formula; space group; case; functional; electronic density of states near the Fermi level (within about 0.4 eV) [states/eV per atom]
Zr2CoNiGe2; P21/c; 2 + 2 superlattice; r2SCAN+rVV10; 0.601